Within DD-PBE0 on HSE06 geometries, a complex of hafnium-site scandium and oxygen-site nitrogen in HfO$_2$ (space group #29) (charge +3, spin 1/2, on the O site with 3 Hf at a mean 2.10 Å, about C1 symmetry, nucleus: Sc with 6 O at 1.96 to 2.27 Å and 1 N at 2.29 Å, part of the defect, 2.29 Å from the atom with the most spin) (remark: the electron may be partly the host's own) is found to have an integrated spin magnetization in the atom's Voronoi volume of 0.014 electrons.
Zirconium-site gallium in baddeleyite (ZrO$_2$) (charge +1, spin 1, about C1 symmetry, nucleus: Zr with 7 O at 2.06 to 2.27 Å, 3.72 Å from the atom with the most spin) was studied in r²SCAN on HSE06 geometries (remark: a lower, rearranged state exists), where its integrated spin magnetization in the atom's Voronoi volume equals -0.020 electrons.